Relaxed structures from a DFT study of these cases:
- the Mn-Mn pair (Mn on Ru's site) in Ru (P63/mmc); 96-site supercell
- Mn on Ru's site in Ru (P63/mmc); 96-site supercell

They can include metastable forms, forms that only their symmetry keeps from distorting, and reference structures, such as a clean host or a free molecule. Many lattices were held, and may come from another functional. Learned potentials proposed many of the starting structures, and made any amorphous part.

A supercell with Mn in place of Ru and Mn in place of Ru (2 Mn and 94 Ru atoms), relaxed in r2SCAN:
96
Lattice="10.8325 0 0 -5.4162 9.3812 0 0 0 12.8055" pbc="T T T"
Mn -0.004 1.563 1.068
Ru 2.712 1.564 1.067
Ru 5.417 1.561 1.068
Ru 8.121 1.565 1.067
Ru -1.358 3.911 1.068
Ru 1.358 3.911 1.066
Ru 4.06 3.908 1.068
Ru 6.772 3.907 1.066
Ru -2.709 6.254 1.068
Ru -0.001 6.253 1.068
Ru 2.706 6.25 1.068
Ru 5.416 6.254 1.067
Ru -4.064 8.597 1.068
Ru -1.355 8.599 1.066
Ru 1.354 8.599 1.066
Ru 4.062 8.593 1.072
Ru 1.349 0.782 3.209
Ru 4.062 0.783 3.201
Ru 6.771 0.781 3.205
Ru 9.477 0.782 3.201
Ru 0.002 3.123 3.206
Ru 2.707 3.126 3.197
Ru 5.417 3.127 3.201
Ru 8.125 3.126 3.197
Ru -1.355 5.473 3.201
Ru 1.355 5.472 3.201
Ru 4.063 5.474 3.206
Ru 6.77 5.472 3.202
Ru -2.709 7.818 3.201
Ru -0.001 7.818 3.201
Ru 2.712 7.818 3.196
Ru 5.414 7.822 3.194
Ru 0.005 1.567 5.331
Ru 2.708 1.564 5.336
Ru 5.419 1.563 5.337
Ru 8.121 1.565 5.335
Ru -1.354 3.91 5.336
Ru 1.356 3.913 5.335
Ru 4.062 3.911 5.334
Ru 6.773 3.91 5.334
Ru 2.708 6.249 5.337
Ru -2.708 6.255 5.337
Ru 0.001 6.255 5.335
Ru 5.418 6.251 5.336
Ru -4.061 8.602 5.335
Ru -1.355 8.6 5.334
Ru 1.35 8.602 5.334
Mn 4.061 8.603 5.335
Ru 1.352 0.781 7.465
Ru 4.063 0.783 7.47
Ru 6.773 0.782 7.467
Ru 9.479 0.779 7.475
Ru 0.002 3.129 7.47
Ru 2.707 3.128 7.47
Ru 5.417 3.128 7.47
Ru 8.125 3.127 7.47
Ru -1.353 5.474 7.47
Ru 1.355 5.473 7.471
Ru 4.063 5.475 7.467
Ru 6.771 5.473 7.47
Ru -2.707 7.819 7.47
Ru 0 7.819 7.47
Ru 2.712 7.82 7.474
Ru 5.414 7.824 7.48
Ru 0.001 1.563 9.611
Ru 2.708 1.565 9.601
Ru 5.418 1.563 9.602
Ru 8.122 1.565 9.604
Ru -1.355 3.909 9.603
Ru 1.355 3.91 9.604
Ru 4.061 3.91 9.604
Ru 6.771 3.908 9.606
Ru -2.709 6.254 9.602
Ru -0.001 6.254 9.604
Ru 2.708 6.253 9.604
Ru 5.415 6.253 9.608
Ru -4.061 8.599 9.604
Ru -1.354 8.6 9.606
Ru 1.353 8.6 9.605
Ru 4.063 8.599 9.597
Ru 1.348 0.78 11.728
Ru 4.062 0.781 11.738
Ru 6.771 0.781 11.739
Ru 9.481 0.783 11.733
Ru 0 3.123 11.734
Ru 2.707 3.125 11.742
Ru 5.416 3.126 11.738
Ru 8.126 3.125 11.742
Ru -1.355 5.472 11.738
Ru 1.354 5.471 11.738
Ru 4.061 5.473 11.738
Ru 6.77 5.471 11.738
Ru -2.709 7.816 11.738
Ru -0.001 7.816 11.738
Ru 2.708 7.815 11.738
Ru 5.416 7.82 11.743

A supercell with Mn in place of Ru and Mn in place of Ru (2 Mn and 94 Ru atoms), relaxed in r2SCAN:
96
Lattice="10.8325 0 0 -5.4162 9.3812 0 0 0 12.8055" pbc="T T T"
Mn -0.007 1.566 1.067
Ru 2.706 1.569 1.067
Ru 5.417 1.559 1.067
Ru 8.124 1.564 1.067
Ru -1.356 3.912 1.067
Ru 1.366 3.923 1.067
Ru 4.06 3.91 1.067
Ru 6.774 3.91 1.067
Ru 2.702 6.236 1.067
Ru -2.709 6.256 1.067
Ru 0 6.254 1.067
Ru 5.411 6.253 1.067
Ru -4.058 8.597 1.067
Ru -1.357 8.599 1.067
Ru 1.35 8.599 1.067
Mn 4.056 8.604 1.067
Ru 1.347 0.782 3.204
Ru 4.061 0.783 3.202
Ru 6.772 0.781 3.198
Ru 9.477 0.782 3.212
Ru 0.003 3.123 3.203
Ru 2.707 3.127 3.2
Ru 5.417 3.126 3.202
Ru 8.126 3.126 3.198
Ru -1.355 5.472 3.202
Ru 1.353 5.473 3.205
Ru 4.062 5.473 3.2
Ru 6.769 5.473 3.202
Ru -2.708 7.817 3.203
Ru -0.001 7.819 3.202
Ru 2.713 7.817 3.203
Ru 5.413 7.824 3.204
Ru 0.002 1.564 5.332
Ru 2.708 1.563 5.335
Ru 5.418 1.563 5.335
Ru 8.124 1.564 5.336
Ru -1.354 3.909 5.336
Ru 1.355 3.91 5.337
Ru 4.062 3.909 5.333
Ru 6.772 3.908 5.335
Ru -2.709 6.254 5.336
Ru 0 6.254 5.335
Ru 2.708 6.253 5.337
Ru 5.416 6.254 5.335
Ru -4.061 8.599 5.336
Ru -1.354 8.6 5.336
Ru 1.354 8.599 5.336
Ru 4.063 8.598 5.332
Ru 1.353 0.78 7.47
Ru 4.063 0.782 7.47
Ru 6.771 0.78 7.47
Ru 9.478 0.782 7.47
Ru 0.001 3.128 7.47
Ru 2.708 3.126 7.47
Ru 5.417 3.127 7.47
Ru 8.126 3.127 7.47
Ru -1.354 5.472 7.47
Ru 1.355 5.472 7.47
Ru 4.062 5.473 7.47
Ru 6.77 5.472 7.47
Ru -2.707 7.817 7.47
Ru 0 7.818 7.47
Ru 2.708 7.816 7.47
Ru 5.417 7.82 7.47
Ru 0.002 1.564 9.608
Ru 2.708 1.563 9.605
Ru 5.418 1.563 9.604
Ru 8.124 1.564 9.604
Ru -1.354 3.909 9.604
Ru 1.355 3.91 9.602
Ru 4.062 3.909 9.607
Ru 6.772 3.908 9.604
Ru -2.709 6.254 9.604
Ru 0 6.254 9.605
Ru 2.708 6.253 9.602
Ru 5.416 6.254 9.605
Ru -4.061 8.599 9.603
Ru -1.354 8.6 9.604
Ru 1.354 8.599 9.604
Ru 4.063 8.598 9.608
Ru 1.347 0.782 11.735
Ru 4.061 0.783 11.737
Ru 6.772 0.781 11.742
Ru 9.477 0.782 11.728
Ru 0.003 3.123 11.737
Ru 2.707 3.127 11.74
Ru 5.417 3.126 11.737
Ru 8.126 3.126 11.742
Ru -1.355 5.472 11.737
Ru 1.353 5.473 11.735
Ru 4.062 5.473 11.74
Ru 6.769 5.473 11.737
Ru -2.708 7.817 11.736
Ru -0.001 7.819 11.737
Ru 2.713 7.817 11.737
Ru 5.413 7.824 11.735

A supercell with Mn in place of Ru and Mn in place of Ru (2 Mn and 94 Ru atoms), relaxed in r2SCAN:
96
Lattice="10.8325 0 0 -5.4162 9.3812 0 0 0 12.8055" pbc="T T T"
Mn -0.01 1.569 1.072
Ru 2.706 1.562 1.072
Ru 5.414 1.562 1.067
Ru 8.118 1.567 1.069
Ru -1.36 3.913 1.069
Ru 1.357 3.912 1.064
Ru 4.06 3.909 1.068
Ru 6.771 3.908 1.068
Ru -2.708 6.256 1.067
Ru 0 6.253 1.069
Ru 2.706 6.255 1.067
Ru 5.415 6.256 1.068
Ru -4.062 8.602 1.072
Ru -1.357 8.601 1.064
Ru 1.355 8.6 1.069
Ru 4.061 8.595 1.064
Ru 1.348 0.785 3.209
Ru 4.062 0.782 3.203
Ru 6.768 0.783 3.204
Ru 9.48 0.783 3.207
Ru 0 3.125 3.207
Ru 2.704 3.127 3.196
Ru 5.415 3.127 3.201
Ru 8.125 3.127 3.198
Ru -1.356 5.474 3.204
Ru 1.356 5.472 3.202
Ru 4.06 5.474 3.203
Ru 6.77 5.473 3.201
Ru -2.708 7.818 3.203
Ru -0.002 7.819 3.2
Ru 2.709 7.816 3.202
Ru 5.414 7.821 3.196
Ru -0.001 1.564 5.33
Ru 2.709 1.566 5.338
Ru 5.416 1.564 5.336
Ru 8.123 1.564 5.337
Ru -1.356 3.91 5.337
Ru 1.355 3.909 5.342
Ru 4.062 3.909 5.333
Ru 6.771 3.908 5.334
Ru -2.709 6.254 5.336
Ru 0 6.255 5.335
Ru 2.707 6.255 5.338
Ru 5.416 6.255 5.333
Ru -4.064 8.598 5.338
Ru -1.356 8.6 5.333
Ru 1.353 8.599 5.335
Ru 4.063 8.599 5.342
Ru 1.355 0.781 7.476
Ru 4.064 0.781 7.468
Ru 6.77 0.781 7.469
Ru 9.478 0.779 7.467
Ru 0.002 3.129 7.467
Ru 2.708 3.128 7.464
Ru 5.417 3.127 7.47
Ru 8.126 3.126 7.472
Ru -1.354 5.473 7.469
Ru 1.354 5.472 7.473
Ru 4.063 5.472 7.468
Ru 6.771 5.472 7.47
Ru -2.706 7.816 7.468
Ru -0.001 7.818 7.471
Ru 2.709 7.818 7.473
Ru 5.415 7.818 7.464
Ru 0.006 1.56 9.596
Ru 2.707 1.563 9.599
Ru 5.418 1.563 9.602
Ru 8.125 1.564 9.603
Ru -1.354 3.909 9.603
Ru 1.357 3.905 9.61
Ru 4.061 3.91 9.603
Ru 6.772 3.908 9.606
Ru -2.706 6.253 9.602
Ru 0.001 6.253 9.604
Ru 2.71 6.253 9.602
Ru 5.415 6.254 9.603
Ru -4.062 8.601 9.599
Ru -1.354 8.6 9.608
Ru 1.355 8.599 9.604
Ru 4.067 8.599 9.61
Mn 1.364 0.776 11.734
Ru 4.069 0.779 11.736
Ru 6.772 0.783 11.739
Ru 9.481 0.784 11.734
Ru 0 3.124 11.734
Ru 2.709 3.131 11.742
Ru 5.415 3.126 11.737
Ru 8.128 3.125 11.742
Ru -1.354 5.47 11.739
Ru 1.355 5.471 11.737
Ru 4.064 5.471 11.738
Ru 6.77 5.474 11.737
Ru -2.702 7.814 11.736
Ru -0.001 7.818 11.738
Ru 2.71 7.817 11.737
Ru 5.413 7.815 11.742
